Relaxed structures from a DFT study of interstitial H near the interface of pseudomorphic Al0.25Ga0.75As on GaAs(001)

They can include metastable forms and reference structures, such as a clean host or a free molecule. Learned potentials proposed many of the starting structures, and made any amorphous part.

A periodic cell (Al12As96Ga84H, charge -1), relaxed in r2SCAN:
193
Lattice="11.3359 0 0 0 11.3359 0 0 0 34.0223" pbc="T T T"
As 1.414 1.416 0.699
As 7.083 1.416 0.699
As 4.254 4.255 0.699
As 9.921 4.255 0.698
As 1.415 7.084 0.699
As 7.082 7.083 0.698
As 4.253 9.922 0.699
As 9.922 9.923 0.699
Ga 2.835 0.002 2.118
Ga 8.503 0.002 2.118
Ga 0 2.836 2.118
Ga 5.669 2.836 2.118
Ga 2.835 5.67 2.118
Ga 8.502 5.67 2.118
Ga 0.001 8.504 2.118
Ga 5.669 8.504 2.118
As 4.252 1.419 3.534
As 9.921 1.419 3.534
As 1.417 4.254 3.533
As 7.085 4.254 3.534
As 4.253 7.087 3.534
As 9.92 7.086 3.534
As 1.418 9.922 3.534
As 7.085 9.921 3.533
Ga 0.002 0.003 4.953
Ga 5.67 0.002 4.952
Ga 2.835 2.837 4.951
Ga 8.504 2.837 4.952
Ga 0.002 5.67 4.952
Ga 5.67 5.672 4.953
Ga 2.836 8.505 4.952
Ga 8.503 8.505 4.952
As 1.419 1.421 6.367
As 7.088 1.419 6.364
As 4.251 4.255 6.364
As 9.921 4.254 6.367
As 1.419 7.088 6.365
As 7.087 7.088 6.367
As 4.254 9.922 6.367
As 9.921 9.922 6.365
Ga 2.837 0.004 7.787
Ga 8.505 0.003 7.787
Ga 0.003 2.838 7.789
Ga 5.67 2.837 7.781
Ga 2.836 5.672 7.787
Ga 8.504 5.671 7.788
Ga 0.003 8.506 7.785
Ga 5.671 8.506 7.789
As 4.256 1.423 9.197
As 9.922 1.42 9.199
As 1.42 4.256 9.201
As 7.085 4.252 9.195
As 4.253 7.089 9.199
As 9.922 7.089 9.197
As 1.42 9.923 9.197
As 7.089 9.923 9.201
Ga 0.005 0.004 10.621
Ga 5.673 0.008 10.621
Ga 2.841 2.84 10.621
Ga 8.502 2.837 10.619
Ga 0.002 5.675 10.623
Ga 5.67 5.669 10.619
Ga 2.837 8.508 10.621
Ga 8.508 8.505 10.624
As 1.424 1.421 12.027
As 7.092 1.42 12.036
As 4.253 4.259 12.036
As 9.915 4.257 12.027
As 1.42 7.092 12.035
As 7.09 7.081 12.027
As 4.255 9.927 12.027
As 9.926 9.923 12.035
Ga 0.004 2.843 13.44
Ga 5.676 8.507 13.439
Ga 2.846 0.013 13.456
Ga 5.67 2.838 13.455
Ga 2.826 5.669 13.463
Ga 8.503 5.67 13.461
Ga 0.007 8.51 13.464
Ga 8.502 11.33 13.463
As 4.26 1.427 14.865
As 9.935 1.421 14.851
As 1.407 4.246 14.862
As 7.088 4.253 14.876
As 4.253 7.104 14.851
As 9.923 7.09 14.871
As 1.428 9.93 14.873
As 7.081 9.908 14.861
Ga 0.007 0.013 16.296
Ga 5.681 0.016 16.304
Ga 2.851 2.846 16.309
Ga 8.543 2.846 16.284
Ga 0.002 5.667 16.289
Ga 5.68 5.71 16.278
Ga 2.846 8.51 16.3
Ga 8.502 8.506 16.292
As 1.412 1.425 17.713
As 7.191 1.372 17.666
H 4.325 1.496 17.748
As 9.917 4.275 17.72
As 4.21 4.362 17.666
As 1.407 7.098 17.704
As 7.104 7.083 17.718
As 4.261 9.919 17.713
As 9.935 9.913 17.704
Ga 5.27 2.438 18.72
Ga 2.841 0.009 19.139
Ga 11.325 2.835 19.119
Ga 2.825 5.712 19.138
Ga 5.668 8.494 19.118
Ga 11.319 8.485 19.13
Ga 8.547 11.33 19.139
Ga 8.433 5.604 19.184
As 6.947 4.113 20.421
As 1.42 4.254 20.541
As 9.893 7.065 20.537
As 1.402 9.902 20.542
As 7.09 9.921 20.54
As 4.207 1.382 20.644
As 9.919 1.436 20.567
As 4.263 7.091 20.565
Ga 8.44 2.893 21.908
Al 5.718 5.613 21.897
Ga 2.82 2.851 21.997
Al 11.327 5.666 21.95
Ga 2.829 8.505 21.965
Ga 8.497 8.493 21.96
Al -0.001 11.333 21.953
Al 5.68 11.327 21.982
As 1.4 1.412 23.392
As 7.096 1.423 23.377
As 9.908 4.246 23.365
As 4.265 4.272 23.378
As 1.411 7.076 23.378
As 7.07 7.066 23.364
As 4.254 9.913 23.391
As 9.917 9.921 23.377
Ga 2.834 0.001 24.795
Ga 8.5 0.003 24.791
Ga 5.665 2.831 24.784
Ga 11.316 2.834 24.791
Ga 2.836 5.668 24.792
Ga 8.501 5.668 24.779
Ga 5.666 8.484 24.79
Ga 11.333 8.5 24.788
As 4.25 1.419 26.218
As 9.912 1.416 26.225
As 1.412 4.248 26.212
As 7.084 4.25 26.212
As 4.246 7.082 26.225
As 9.914 7.084 26.213
As 1.415 9.916 26.216
As 7.083 9.913 26.211
Al -0.001 -0.001 27.625
Ga 2.83 2.835 27.63
Ga 8.495 2.836 27.633
Al 5.668 5.663 27.624
Al 11.334 5.667 27.62
Ga 2.831 8.502 27.634
Ga 8.5 8.502 27.629
Al 5.667 11.333 27.62
As 1.412 1.413 29.05
As 7.077 1.412 29.049
As 4.252 4.252 29.05
As 9.921 4.255 29.048
As 1.41 7.08 29.049
As 7.08 7.08 29.049
As 4.253 9.923 29.05
As 9.92 9.921 29.049
Ga 2.834 0.001 30.465
Ga 8.501 0 30.464
Ga 5.665 2.832 30.465
Ga 11.334 2.835 30.464
Ga 2.833 5.668 30.464
Ga 8.501 5.668 30.465
Ga 5.667 8.502 30.464
Ga 11.334 8.501 30.465
As 4.249 1.418 31.89
As 9.917 1.418 31.887
As 1.417 4.251 31.887
As 7.084 4.25 31.887
As 4.249 7.086 31.887
As 9.917 7.086 31.889
As 1.417 9.918 31.887
As 7.085 9.919 31.887
Al 0 0.001 33.298
Al 5.668 0.001 33.3
Ga 2.833 2.835 33.306
Ga 8.501 2.835 33.305
Al 0 5.669 33.299
Al 5.668 5.669 33.298
Ga 2.834 8.503 33.306
Ga 8.502 8.503 33.306

A periodic cell (Al12As96Ga84H, charge -1), relaxed in r2SCAN:
193
Lattice="11.3359 0 0 0 11.3359 0 0 0 34.0223" pbc="T T T"
As 1.417 1.413 0.7
As 7.086 1.412 0.701
As 4.256 4.252 0.7
As 9.925 4.251 0.701
As 1.417 7.08 0.701
As 7.085 7.081 0.7
As 4.257 9.919 0.701
As 9.924 9.92 0.7
Ga 0.003 2.832 2.121
Ga 5.67 2.832 2.119
Ga 2.837 5.666 2.12
Ga 8.504 5.666 2.12
Ga 0.002 8.5 2.119
Ga 5.671 8.5 2.121
Ga 2.836 11.334 2.119
Ga 8.505 11.334 2.12
As 4.253 1.416 3.533
As 9.921 1.415 3.535
As 1.419 4.25 3.535
As 7.086 4.25 3.534
As 4.253 7.083 3.535
As 9.921 7.083 3.534
As 1.417 9.918 3.533
As 7.087 9.918 3.535
Ga 5.669 0.001 4.952
Ga 2.837 2.833 4.953
Ga 8.503 2.833 4.952
Ga 0.002 5.668 4.953
Ga 5.67 5.666 4.954
Ga 2.834 8.501 4.951
Ga 8.504 8.5 4.953
Ga 0.002 11.334 4.954
As 1.42 1.415 6.365
As 7.085 1.417 6.367
As 4.253 4.25 6.368
As 9.92 4.25 6.364
As 1.417 7.085 6.367
As 7.087 7.084 6.366
As 4.249 9.921 6.362
As 9.92 9.917 6.368
Ga 8.502 -0.001 7.786
Ga 0.001 2.833 7.781
Ga 5.669 2.833 7.79
Ga 2.835 5.668 7.786
Ga 8.504 5.666 7.787
Ga 0.001 8.501 7.79
Ga 5.666 8.504 7.779
Ga 2.835 11.334 7.788
As 4.251 1.415 9.201
As 9.921 1.418 9.193
As 1.416 4.249 9.193
As 7.087 4.251 9.201
As 4.252 7.091 9.193
As 9.918 7.083 9.201
As 1.419 9.918 9.202
As 7.079 9.918 9.193
Ga 11.335 0.002 10.618
Ga 2.831 2.835 10.618
Ga 8.507 2.831 10.62
Ga 0.002 5.663 10.62
Ga 5.67 5.679 10.614
Ga 2.837 8.5 10.625
Ga 8.49 8.5 10.614
Ga 5.669 11.333 10.625
As 1.415 1.418 12.03
As 7.09 1.416 12.029
As 4.251 4.264 12.013
As 9.919 4.25 12.035
As 1.417 7.079 12.029
As 7.083 7.086 12.04
As 4.25 9.919 12.04
As 9.906 9.919 12.013
Ga 5.665 2.849 13.431
Ga 11.32 8.504 13.431
Ga 2.83 0.004 13.465
Ga 0 2.833 13.46
Ga 2.838 5.664 13.454
Ga 8.504 5.666 13.464
Ga 5.666 8.504 13.469
Ga 8.505 11.331 13.454
As 4.261 1.448 14.834
As 1.387 9.907 14.834
As 9.917 1.414 14.871
As 7.088 4.242 14.866
As 1.419 4.252 14.871
As 4.267 7.059 14.876
As 9.926 7.082 14.866
As 7.111 9.901 14.877
Ga 5.721 0.051 16.238
Ga 2.783 8.448 16.241
Ga 2.845 2.828 16.287
Ga 8.509 2.835 16.297
Ga 5.704 5.662 16.309
Ga 11.334 5.661 16.293
Ga 8.507 8.465 16.314
Ga 0.005 11.323 16.284
H 2.966 11.198 16.534
As 3.984 10.189 17.451
As 1.412 1.417 17.686
As 7.108 1.41 17.722
As 4.255 4.253 17.709
As 9.92 4.253 17.715
As 1.42 7.058 17.721
As 7.077 7.087 17.739
As 9.919 9.918 17.71
Ga 5.528 8.645 18.943
Ga 0.004 2.83 19.101
Ga 5.67 2.829 19.121
Ga 8.5 5.671 19.113
Ga 0.005 8.5 19.121
Ga 2.785 0.049 19.198
Ga 2.857 5.669 19.162
Ga 8.5 11.312 19.163
As 9.929 1.419 20.548
As 1.418 4.239 20.549
As 7.09 4.246 20.544
As 4.289 7.107 20.528
As 9.921 7.084 20.545
As 7.064 9.875 20.529
As 4.268 1.425 20.578
As 1.415 9.898 20.579
Al 5.661 5.674 21.941
Ga 2.842 2.843 21.98
Ga 8.504 2.827 21.961
Al 0.007 5.666 21.951
Ga 2.858 8.467 21.963
Ga 8.5 8.515 21.954
Al 5.699 11.313 21.951
Al 11.332 11.331 21.968
As 1.42 1.408 23.384
As 7.088 1.407 23.386
As 4.268 4.257 23.391
As 9.926 4.252 23.378
As 1.418 7.074 23.387
As 7.088 7.077 23.372
As 4.261 9.917 23.377
As 9.928 9.916 23.394
Ga 0.004 2.831 24.793
Ga 5.672 2.826 24.797
Ga 2.84 5.664 24.799
Ga 8.504 5.667 24.79
Ga 0.011 8.5 24.799
Ga 5.675 8.496 24.788
Ga 2.843 11.328 24.795
Ga 8.508 11.332 24.799
As 4.255 1.411 26.225
As 9.924 1.416 26.222
As 1.423 4.245 26.222
As 7.092 4.246 26.219
As 4.257 7.084 26.221
As 9.923 7.082 26.219
As 1.428 9.914 26.227
As 7.09 9.912 26.221
Ga 2.838 2.828 27.637
Ga 8.507 2.832 27.636
Al 0.004 5.664 27.627
Al 5.674 5.664 27.626
Ga 2.843 8.499 27.64
Ga 8.507 8.497 27.635
Al 0.007 11.333 27.628
Al 5.673 11.33 27.63
As 1.418 1.41 29.055
As 7.087 1.41 29.053
As 4.259 4.251 29.052
As 9.928 4.252 29.054
As 1.418 7.078 29.052
As 7.086 7.077 29.053
As 4.261 9.919 29.058
As 9.927 9.919 29.052
Ga 0.004 2.831 30.47
Ga 5.672 2.831 30.468
Ga 2.838 5.664 30.468
Ga 8.506 5.665 30.469
Ga 0.005 8.499 30.468
Ga 5.674 8.498 30.47
Ga 2.839 11.333 30.47
Ga 8.507 11.333 30.468
As 4.255 1.416 31.891
As 9.922 1.415 31.891
As 1.422 4.248 31.891
As 7.089 4.248 31.891
As 4.254 7.082 31.891
As 9.922 7.083 31.891
As 1.421 9.915 31.891
As 7.09 9.916 31.891
Ga 2.838 2.832 33.309
Ga 8.505 2.831 33.309
Al 0.004 5.666 33.302
Al 5.672 5.665 33.302
Ga 2.838 8.499 33.309
Ga 8.506 8.5 33.309
Al 0.004 11.334 33.302
Al 5.672 11.333 33.302

A periodic cell (Al12As96Ga84H, charge -1), relaxed in r2SCAN:
193
Lattice="11.3359 0 0 0 11.3359 0 0 0 34.0223" pbc="T T T"
As 1.407 1.418 0.701
As 7.076 1.418 0.701
As 4.246 4.257 0.701
As 9.915 4.257 0.701
As 1.407 7.086 0.701
As 7.075 7.086 0.701
As 4.247 9.925 0.701
As 9.914 9.925 0.701
Ga 2.827 0.003 2.12
Ga 8.495 0.004 2.121
Ga 5.662 2.837 2.12
Ga 11.329 2.838 2.122
Ga 2.827 5.672 2.121
Ga 8.495 5.671 2.12
Ga 5.661 8.505 2.122
Ga 11.329 8.505 2.12
As 4.246 1.419 3.534
As 9.913 1.419 3.536
As 1.411 4.254 3.536
As 7.078 4.254 3.535
As 4.245 7.087 3.536
As 9.914 7.087 3.535
As 1.411 9.921 3.534
As 7.079 9.922 3.536
Ga 5.662 0.004 4.955
Ga 11.331 0.001 4.953
Ga 2.83 2.836 4.952
Ga 8.496 2.837 4.954
Ga 5.662 5.67 4.954
Ga 11.33 5.671 4.955
Ga 2.828 8.505 4.954
Ga 8.497 8.505 4.953
As 1.415 1.416 6.362
As 7.08 1.419 6.369
As 4.247 4.251 6.367
As 9.914 4.253 6.367
As 1.412 7.087 6.369
As 7.081 7.086 6.365
As 4.245 9.922 6.366
As 9.915 9.92 6.367
Ga 2.829 0.003 7.789
Ga 8.499 0.002 7.787
Ga 5.664 2.836 7.792
Ga 11.335 2.833 7.78
Ga 2.83 5.668 7.787
Ga 8.497 5.671 7.788
Ga 5.663 8.504 7.782
Ga 11.332 8.504 7.791
As 4.246 1.418 9.203
As 9.922 1.418 9.194
As 1.413 4.245 9.194
As 7.083 4.253 9.202
As 4.248 7.088 9.194
As 9.914 7.085 9.202
As 1.413 9.922 9.202
As 7.08 9.919 9.194
Ga 11.332 0.004 10.626
Ga 2.828 2.836 10.627
Ga 8.511 2.836 10.615
Ga 5.662 5.674 10.62
Ga 11.331 5.657 10.615
Ga 2.833 8.502 10.619
Ga 8.494 8.505 10.621
Ga 5.666 11.334 10.62
As 1.416 1.416 12.041
As 7.096 1.418 12.015
As 9.918 4.25 12.041
As 4.248 4.257 12.03
As 1.414 7.072 12.014
As 7.082 7.085 12.035
As 4.25 9.917 12.031
As 9.912 9.92 12.03
Ga 5.681 2.834 13.431
Ga 0 8.487 13.432
Ga 8.496 0.004 13.455
Ga 0 2.832 13.47
Ga 2.827 5.672 13.455
Ga 8.498 5.67 13.465
Ga 5.665 8.503 13.46
Ga 2.836 11.332 13.467
As 4.28 1.429 14.834
As 1.404 9.887 14.836
As 9.89 1.434 14.877
As 1.399 4.276 14.877
As 7.075 4.254 14.867
As 4.246 7.084 14.872
As 9.913 7.094 14.867
As 7.084 9.921 14.872
Ga 2.882 2.885 16.241
Ga 11.28 11.284 16.238
Ga 5.66 0.012 16.285
Ga 8.494 2.871 16.315
Ga 5.667 5.675 16.294
Ga 11.297 5.673 16.309
Ga 2.82 8.507 16.289
Ga 8.493 8.501 16.297
H 2.7 0.137 16.538
As 1.681 1.146 17.451
As 7.081 1.419 17.711
As 9.924 4.248 17.739
As 4.244 4.277 17.721
As 1.409 7.082 17.711
As 7.081 7.083 17.716
As 4.251 9.92 17.686
As 9.893 9.926 17.723
Ga 0.14 2.692 18.941
Ga 5.659 2.836 19.122
Ga 8.501 5.666 19.114
Ga 5.661 8.507 19.1
Ga 11.331 8.507 19.122
Ga 8.501 0.025 19.163
Ga 2.809 5.668 19.163
Ga 2.88 11.287 19.2
As 9.937 1.463 20.528
As 1.376 4.231 20.529
As 7.079 4.252 20.546
As 4.247 7.098 20.549
As 9.91 7.091 20.545
As 7.072 9.918 20.548
As 4.25 1.439 20.579
As 1.397 9.911 20.579
Al 0.003 5.663 21.943
Al 5.669 0.006 21.968
Al 11.301 0.024 21.951
Ga 8.501 2.822 21.954
Ga 2.806 2.87 21.964
Al 5.658 5.671 21.951
Ga 2.824 8.493 21.981
Ga 8.495 8.51 21.962
As 1.403 1.42 23.378
As 7.072 1.422 23.394
As 4.246 4.263 23.387
As 9.912 4.26 23.373
As 1.396 7.08 23.392
As 7.073 7.085 23.379
As 4.244 9.929 23.385
As 9.912 9.93 23.386
Ga 2.821 0.01 24.796
Ga 8.491 0.006 24.8
Ga 5.653 2.838 24.8
Ga 11.325 2.841 24.789
Ga 2.824 5.673 24.8
Ga 8.496 5.67 24.791
Ga 5.66 8.506 24.794
Ga 11.328 8.512 24.798
As 4.236 1.424 26.227
As 9.91 1.425 26.221
As 1.407 4.253 26.222
As 7.077 4.256 26.22
As 4.241 7.093 26.222
As 9.908 7.091 26.22
As 1.409 9.927 26.226
As 7.076 9.922 26.223
Al 5.657 0.005 27.629
Al 11.326 0.008 27.631
Ga 2.821 2.839 27.641
Ga 8.493 2.84 27.636
Al 5.66 5.673 27.628
Al 11.326 5.673 27.627
Ga 2.825 8.51 27.638
Ga 8.492 8.505 27.637
As 1.402 1.419 29.058
As 7.072 1.418 29.053
As 4.245 4.26 29.053
As 9.914 4.26 29.054
As 1.404 7.086 29.053
As 7.072 7.086 29.055
As 4.246 9.928 29.056
As 9.913 9.928 29.053
Ga 2.825 0.005 30.471
Ga 8.493 0.005 30.469
Ga 5.659 2.839 30.468
Ga 11.326 2.84 30.471
Ga 2.825 5.673 30.469
Ga 8.493 5.673 30.47
Ga 5.659 8.507 30.47
Ga 11.327 8.507 30.469
As 4.242 1.422 31.892
As 9.909 1.422 31.892
As 1.41 4.255 31.892
As 7.077 4.254 31.892
As 4.242 7.09 31.892
As 9.91 7.09 31.891
As 1.409 9.922 31.892
As 7.078 9.923 31.892
Al 5.66 0.004 33.302
Al 11.328 0.004 33.303
Ga 2.826 2.839 33.31
Ga 8.494 2.838 33.31
Al 5.66 5.672 33.303
Al 11.328 5.672 33.303
Ga 2.826 8.506 33.31
Ga 8.494 8.506 33.31

A periodic cell (Al12As96Ga84H, charge -1), relaxed in r2SCAN:
193
Lattice="11.3359 0 0 0 11.3359 0 0 0 34.0223" pbc="T T T"
As 1.406 1.416 0.687
As 7.074 1.415 0.687
As 4.245 4.255 0.688
As 9.913 4.254 0.688
As 1.405 7.083 0.688
As 7.074 7.084 0.687
As 4.244 9.922 0.689
As 9.912 9.922 0.688
Ga 2.826 0.002 2.104
Ga 8.494 0.002 2.104
Ga 5.66 2.836 2.104
Ga 11.328 2.836 2.104
Ga 2.826 5.67 2.104
Ga 8.494 5.67 2.104
Ga 5.661 8.504 2.105
Ga 11.328 8.504 2.104
As 4.245 1.418 3.52
As 9.912 1.418 3.52
As 1.41 4.253 3.52
As 7.078 4.253 3.52
As 4.245 7.085 3.52
As 9.913 7.086 3.52
As 1.41 9.921 3.52
As 7.078 9.921 3.52
Ga 5.663 0.002 4.936
Ga 11.33 0.002 4.935
Ga 2.829 2.837 4.936
Ga 8.496 2.836 4.935
Ga 5.662 5.67 4.936
Ga 11.331 5.67 4.936
Ga 2.828 8.504 4.934
Ga 8.497 8.504 4.936
As 1.412 1.419 6.348
As 9.915 4.252 6.349
As 7.081 7.086 6.349
As 4.247 9.919 6.348
As 7.081 1.419 6.351
As 4.247 4.253 6.351
As 1.413 7.087 6.351
As 9.915 9.921 6.351
Ga 2.831 0.002 7.763
Ga 8.499 0.002 7.769
Ga 5.665 2.837 7.768
Ga 11.333 2.836 7.767
Ga 2.832 5.671 7.769
Ga 8.499 5.67 7.767
Ga 5.665 8.503 7.766
Ga 11.333 8.505 7.769
As 4.246 1.417 9.176
As 9.918 1.419 9.181
As 1.415 4.252 9.18
As 7.084 4.253 9.181
As 4.251 7.088 9.182
As 9.916 7.086 9.179
As 1.417 9.923 9.178
As 7.082 9.919 9.18
Ga 0.002 0.002 10.599
Ga 5.663 0.002 10.595
Ga 2.832 2.834 10.597
Ga 8.5 2.836 10.601
Ga -0.001 5.671 10.599
Ga 5.669 5.671 10.602
Ga 2.836 8.51 10.6
Ga 8.5 8.502 10.6
As 1.415 1.421 12.014
As 7.08 1.416 12.005
As 4.253 4.247 12.004
As 9.918 4.255 12.011
As 1.419 7.09 12.005
As 7.085 7.088 12.016
As 4.251 9.926 12.015
As 9.922 9.919 12.005
Ga 2.834 0.008 13.439
Ga 5.669 2.833 13.431
Ga 11.333 2.839 13.436
Ga 2.842 5.673 13.417
Ga 8.504 5.669 13.438
Ga 0.002 8.503 13.43
Ga 5.671 8.511 13.438
Ga 8.498 11.332 13.42
As 9.898 1.423 14.833
As 7.087 4.246 14.842
As 1.418 4.271 14.832
As 4.252 7.082 14.829
As 9.926 7.087 14.844
As 1.42 9.916 14.841
As 7.099 9.922 14.843
As 4.26 1.419 14.85
Ga 2.865 2.883 16.24
Ga 11.297 11.313 16.228
Ga 8.49 2.83 16.284
Ga 0.008 5.68 16.277
Ga 5.677 5.677 16.252
Ga 2.848 8.501 16.261
Ga 8.507 8.495 16.271
Ga 5.679 11.33 16.273
As 1.29 1.545 17.569
As 4.265 9.908 17.636
As 7.077 1.42 17.703
As 4.261 4.283 17.674
As 9.916 4.261 17.681
As 1.424 7.096 17.685
As 7.112 7.053 17.675
As 9.921 9.917 17.682
H 2.157 0.674 18.438
Ga 5.671 2.879 19.117
Ga 11.294 2.877 19.149
Ga 2.842 5.684 19.118
Ga 8.515 5.667 19.114
Ga 0.005 8.507 19.119
Ga 5.686 8.498 19.067
Ga 8.511 11.331 19.115
Ga 3.699 10.543 19.971
As 9.904 1.425 20.546
As 4.193 1.589 20.517
As 1.395 4.292 20.538
As 7.099 4.27 20.54
As 4.244 7.108 20.532
As 9.918 7.09 20.53
As 1.366 9.922 20.549
As 7.106 9.905 20.512
Al 5.524 11.286 21.805
Al 5.657 5.685 21.939
Ga 8.522 8.526 21.944
Al 11.332 0.009 21.957
Ga 8.454 2.808 21.973
Ga 2.823 2.919 21.979
Al 11.303 5.672 21.956
Ga 2.773 8.49 21.981
As 7.009 1.344 23.32
As 1.418 1.435 23.367
As 9.892 4.241 23.368
As 4.257 4.295 23.405
As 1.385 7.046 23.411
As 7.076 7.107 23.361
As 4.223 9.911 23.39
As 9.919 9.939 23.389
Ga 2.824 0 24.794
Ga 8.466 0.014 24.772
Ga 5.669 2.811 24.758
Ga 11.322 2.832 24.783
Ga 2.821 5.668 24.826
Ga 8.479 5.673 24.776
Ga 5.649 8.512 24.796
Ga 11.319 8.499 24.796
As 4.239 1.425 26.21
As 9.897 1.417 26.204
As 1.399 4.24 26.224
As 7.067 4.244 26.197
As 4.239 7.093 26.23
As 9.896 7.084 26.213
As 1.398 9.922 26.216
As 7.075 9.922 26.216
Al 5.654 0.004 27.615
Al 11.313 0.001 27.615
Ga 2.822 2.829 27.63
Ga 8.49 2.84 27.617
Al 5.654 5.659 27.615
Al 11.32 5.67 27.618
Ga 2.822 8.514 27.631
Ga 8.486 8.503 27.627
As 1.397 1.409 29.044
As 7.07 1.418 29.039
As 4.241 4.252 29.047
As 9.908 4.256 29.044
As 1.4 7.085 29.041
As 7.066 7.077 29.042
As 4.243 9.93 29.049
As 9.907 9.922 29.046
Ga 2.82 0.002 30.46
Ga 8.487 0.003 30.455
Ga 5.657 2.833 30.457
Ga 11.324 2.834 30.454
Ga 2.821 5.67 30.454
Ga 8.489 5.669 30.457
Ga 5.656 8.502 30.454
Ga 11.324 8.503 30.456
As 4.239 1.419 31.882
As 9.907 1.418 31.879
As 1.406 4.251 31.878
As 7.074 4.251 31.88
As 4.238 7.087 31.879
As 9.907 7.086 31.88
As 1.406 9.918 31.882
As 7.073 9.919 31.879
Al 5.657 0 33.289
Al 11.325 0.002 33.288
Ga 2.824 2.837 33.294
Ga 8.492 2.835 33.294
Al 5.658 5.67 33.288
Al 11.326 5.669 33.288
Ga 2.824 8.503 33.296
Ga 8.492 8.504 33.294

A periodic cell (Al12As96Ga84H, net moment 1 μB), relaxed in r2SCAN:
193
Lattice="11.3359 0 0 0 11.3359 0 0 0 34.0223" pbc="T T T"
As 1.408 1.416 0.689
As 7.076 1.415 0.689
As 4.247 4.255 0.689
As 9.915 4.254 0.689
As 1.408 7.083 0.689
As 7.076 7.084 0.688
As 4.247 9.922 0.689
As 9.915 9.922 0.689
Ga 2.827 0.002 2.106
Ga 8.495 0.001 2.106
Ga 5.661 2.835 2.105
Ga 11.329 2.836 2.106
Ga 2.828 5.669 2.106
Ga 8.495 5.669 2.106
Ga 5.662 8.503 2.106
Ga 11.329 8.503 2.106
As 4.245 1.419 3.521
As 9.912 1.419 3.52
As 1.41 4.254 3.521
As 7.078 4.253 3.521
As 4.245 7.086 3.521
As 9.913 7.086 3.521
As 1.409 9.921 3.521
As 7.078 9.921 3.521
Ga 5.662 0.003 4.935
Ga 11.329 0.003 4.934
Ga 2.828 2.837 4.934
Ga 8.495 2.836 4.934
Ga 5.661 5.67 4.935
Ga 11.33 5.671 4.935
Ga 2.827 8.504 4.934
Ga 8.496 8.505 4.934
As 1.409 1.421 6.348
As 9.912 4.254 6.35
As 7.078 7.088 6.349
As 4.244 9.922 6.349
As 7.078 1.42 6.351
As 4.244 4.255 6.35
As 1.411 7.088 6.351
As 9.912 9.922 6.35
Ga 2.826 0.005 7.76
Ga 8.495 0.003 7.765
Ga 5.661 2.838 7.764
Ga 11.329 2.838 7.764
Ga 2.828 5.672 7.766
Ga 8.495 5.671 7.763
Ga 5.662 8.505 7.763
Ga 11.329 8.506 7.765
As 4.241 1.421 9.176
As 9.913 1.421 9.18
As 1.41 4.255 9.18
As 7.079 4.256 9.18
As 4.246 7.09 9.181
As 9.911 7.089 9.179
As 1.411 9.926 9.177
As 7.077 9.922 9.18
Ga 5.656 0.004 10.589
Ga 11.33 0.004 10.594
Ga 2.828 2.838 10.593
Ga 8.495 2.839 10.594
Ga 5.664 5.674 10.596
Ga 11.329 5.673 10.593
Ga 2.829 8.512 10.591
Ga 8.494 8.505 10.595
As 1.411 1.422 12.011
As 7.071 1.42 12.002
As 4.246 4.255 12.007
As 9.911 4.258 12.009
As 1.411 7.096 12.002
As 7.078 7.091 12.015
As 4.245 9.925 12.014
As 9.913 9.923 12.007
Ga 2.827 0.007 13.428
Ga 8.484 0 13.411
Ga 5.664 2.838 13.423
Ga 11.329 2.841 13.422
Ga 2.833 5.685 13.411
Ga 8.496 5.672 13.429
Ga 5.662 8.51 13.431
Ga 11.329 8.505 13.423
As 4.25 1.422 14.845
As 9.889 1.426 14.822
As 1.409 4.278 14.822
As 7.078 4.252 14.842
As 4.245 7.089 14.841
As 9.916 7.091 14.843
As 1.411 9.92 14.842
As 7.086 9.923 14.845
Ga 2.858 2.893 16.219
Ga 11.276 11.313 16.213
Ga 5.68 0.015 16.262
Ga 8.491 2.839 16.267
Ga 5.669 5.675 16.255
Ga 11.331 5.678 16.263
Ga 2.818 8.494 16.262
Ga 8.499 8.499 16.266
As 1.261 1.569 17.536
As 4.292 9.881 17.641
As 7.089 1.418 17.692
As 4.253 4.27 17.68
As 9.905 4.268 17.68
As 1.416 7.079 17.687
As 7.105 7.058 17.678
As 9.913 9.919 17.686
H 2.133 0.69 18.406
Ga 5.687 2.864 19.09
Ga 11.282 2.883 19.14
Ga 2.838 5.675 19.118
Ga 8.507 5.669 19.115
Ga 5.692 8.476 19.085
Ga 11.33 8.491 19.097
Ga 8.5 11.329 19.117
Ga 3.462 10.754 19.741
As 9.907 1.418 20.539
As 1.405 4.268 20.534
As 7.093 4.257 20.538
As 4.245 7.097 20.533
As 9.915 7.091 20.535
As 7.081 9.912 20.523
As 4.277 1.534 20.576
As 1.367 9.875 20.581
Al 5.66 5.673 21.943
Al 5.633 11.328 21.917
Al 11.328 0.014 21.965
Ga 8.481 2.821 21.972
Ga 2.807 2.878 21.99
Al 11.319 5.669 21.955
Ga 2.803 8.466 21.997
Ga 8.503 8.515 21.955
As 1.412 1.418 23.381
As 7.07 1.382 23.372
As 9.909 4.248 23.371
As 4.257 4.27 23.389
As 1.397 7.043 23.409
As 7.077 7.089 23.365
As 4.24 9.916 23.372
As 9.921 9.925 23.38
Ga 8.498 -0.001 24.801
Ga 5.67 2.821 24.786
Ga 11.326 2.835 24.797
Ga 2.832 5.656 24.824
Ga 8.49 5.67 24.788
Ga 5.66 8.505 24.793
Ga 11.328 8.496 24.8
Ga 2.834 11.33 24.799
As 4.245 1.418 26.213
As 9.913 1.417 26.217
As 1.41 4.238 26.226
As 7.078 4.247 26.207
As 4.247 7.089 26.22
As 9.905 7.083 26.214
As 1.41 9.916 26.213
As 7.081 9.915 26.215
Ga 2.828 2.825 27.641
Ga 8.496 2.836 27.632
Al 5.662 5.664 27.622
Al 11.327 5.667 27.624
Ga 2.829 8.505 27.636
Ga 8.493 8.499 27.636
Al 5.662 11.334 27.622
Al 11.33 11.334 27.625
As 1.407 1.407 29.05
As 7.075 1.413 29.043
As 4.248 4.253 29.045
As 9.915 4.254 29.046
As 1.406 7.081 29.043
As 7.074 7.077 29.046
As 4.249 9.924 29.047
As 9.915 9.921 29.045
Ga 8.495 0 30.461
Ga 5.662 2.833 30.462
Ga 11.329 2.833 30.462
Ga 2.827 5.667 30.461
Ga 8.495 5.667 30.464
Ga 5.661 8.501 30.462
Ga 11.329 8.501 30.462
Ga 2.829 11.334 30.467
As 4.244 1.418 31.882
As 9.911 1.417 31.88
As 7.079 4.249 31.881
As 1.411 4.25 31.88
As 4.243 7.085 31.88
As 9.912 7.086 31.881
As 1.411 9.916 31.882
As 7.079 9.918 31.88
Al 5.662 0 33.292
Al 11.329 0 33.291
Ga 2.828 2.835 33.299
Ga 8.495 2.834 33.299
Al 5.661 5.668 33.291
Al 11.33 5.668 33.291
Ga 2.827 8.501 33.3
Ga 8.495 8.503 33.298
